Calculated properties

rhombohedral GaAl4As4Sb (R3m, #160) by B3LYP → theoretical smallest direct gap 1.796 eV
trigonal Sn2PbSeTe2 (P3m1, #156), (11-20)-oriented surface, 4.4 Å thick film by PBE → theoretical smallest direct gap 1.126 eV